Calculated properties

At the r²SCAN+rVV10 with HSE06 band edges level, W on Mo's site in WMoSe4 [P-6m2] (in the growth that favours it most) shows a formation energy for E$_{F}$ in the middle of the band gap of 0.03 eV.

At the HSE level, a vacant Al site in Al$_{4}$CdAs$_{4}$Se [R3m, No. 160] (on the 3a site, fractional coordinates 0, 0, 0.59) (remark: further charges may be stable) shows a (2−/3−) level relative to the valence band maximum of 1.45 eV and a (2−/3−) level's depth below the conduction band minimum of 0.79 eV.

At the DD-RSH-CAM level, a vacant Te site in Cd$_{3}$MgTe$_{4}$ [P$\bar{4}$3m, No. 215] (remark: further charges may be stable) shows a (2+/0) level relative to the valence band maximum of 1.35 eV, a (2+/0) level's depth below the conduction band minimum of 1.11 eV, a (0/2−) level relative to the valence band maximum of 2.18 eV and a (0/2−) level's depth below the conduction band minimum of 0.28 eV.

At the r²SCAN level, a (001)-oriented CdPdEu surface [Pnma, No. 62] (outermost layer Cd, subsurface Pd) shows a surface formation energy of 0.93 J/m2.

At the r²SCAN+rVV10 level, CrGa$_{2}$Te$_{4}$ [P$\bar{3}$m1, No. 164] shows a calculated energy band gap of an isolated layer of 0.00 eV.

According to r²SCAN, a (001)-oriented Ga$_{2}$PtCa surface [Cmcm, No. 63] (outermost layer Ga, subsurface CaPt) has a surface formation energy of 1.15 J/m2.

At the r²SCAN level, the (001) surface of MnB4 [Immm] (ending in 2 B over Mn) shows a Mn magnetic moment (topmost sites, within atomic spheres) of 1.54 μ_B.

At the r²SCAN with HSE06 band edges level, a Si self-interstitial in 2H-carborundum shows a no. of unpaired electrons for defect charge +4 of 0.00, a no. of unpaired electrons for defect charge +3 of 1, a no. of unpaired electrons for defect charge +2 of 0.00 and a no. of unpaired electrons for defect charge 0 of 0.00.

According to r²SCAN with HSE06 band edges, a vacant Sn site in SnZn$_{2}$SiP$_{4}$ [I$\bar{4}$, No. 82] (growth conditions most conducive to defect formation) (remark: further charges may be stable) has a formation energy at the VBM for charge state -4 of 9.41 eV.

According to r²SCAN with HSE06 band edges, a vacant O site in Hf$_{3}$O$_{3}$N$_{2}$ [Cmcm, No. 63] (site (0, 0.04, 0.12), multiplicity 8, Wyckoff letter f) (remark: further charges may be stable) has a no. of unpaired electrons for defect charge +2 of 0.00, a no. of unpaired electrons for defect charge +1 of 1, a no. of unpaired electrons for defect charge 0 of 0.00, a no. of unpaired electrons for defect charge -1 of 1 and a no. of unpaired electrons for defect charge -2 of 0.00.

According to r²SCAN+rVV10, a (01$\bar{1}$2)-oriented CuGeAsTe surface [R3m, No. 160] (outermost layer CuGe, subsurface AsTe and, on the other side, outermost layer AsTe, subsurface CuGe) has a surface energy γ̄ (mean of top and bottom surfaces) of 0.45 J/m2 and a mean tensile surface stress averaged over in-plane directions of 1.9 N/m.

At the r²SCAN level, a pair made of substitutional La on the Hf site and substitutional C on the O site in baddeleyite-type hafnium(IV) oxide shows a ΔE relative to the closest pair (lowest found, q = -3, d = 4.6 Å) of -0.46 eV and a ΔE relative to the closest pair (lowest found, q = -3, d = 4.92 Å) of -0.64 eV.

At the HSE level, a (01$\bar{1}$2)-oriented GaCrB$_{2}$O$_{6}$ surface [R$\bar{3}$, No. 148] (outermost layer half a plane of B$_{2}$O$_{2}$, subsurface 2 O, from the bulk band edges) shows a valence band maximum below the vacuum level of 9.17 eV.

At the r²SCAN level, a randomly mixed alloy of Co$_{0.5}$Rh$_{0.5}$Ga [Pm$\bar{3}$m, No. 221] shows an average volume per atom of 12.7 A^3/atom.

At the HSE level, a (001)-oriented tetragonal yttrium oxide fluoride surface (outermost layer half a plane of F, subsurface Y, from the bulk band edges) shows a valence band maximum below the vacuum level of 7.94 eV.

According to r²SCAN with HSE06 band edges, Co on Mg's site in Mg2Zn3SeS4 [I-4m2] (in the growth that favours it most) (remark: further charges may be stable) has a formation energy at the VBM for charge state +2 of 0.58 eV, a formation energy at the VBM for charge state +1 of -0.34 eV, a formation energy at the VBM for charge state 0 of 0.07 eV and a formation energy at the VBM for charge state -1 of 3.11 eV.